DFT results

With hybrid DFT (HSE06), we obtain for PdPt3Si8 (space group C2/m) a ΔH_mix relative to PtSi2 (Pnnm) and PdSi2 (Pnnm) of 0.832 meV atom⁻¹.